{"formula": "ReAlSi", "sg": "P4/nmm", "xc": "r²SCAN+rVV10", "holes' distance to the next band at their edge [eV]": 0.13, "electrons' least distance to the next band, among the states near their edge [eV]": 1.45, "holes' least distance to the next band, among the states near their edge [eV]": 0.09, "mean mass of the heavier carrier [mₑ]": 0.52, "contrast between the electrons' and the holes' directions": 23.6}